Si2CGe (space group R3m) by rSCAN => density of states N(E) averaged over approximately EF ± 0.2 eV 0.190 states/eV per atom, average band velocity magnitude at EF 6.307 10⁵ m/s
W3Mo (space group P2/m) by DFT (PBEsol) => atomic volume 15.6 A^3/atom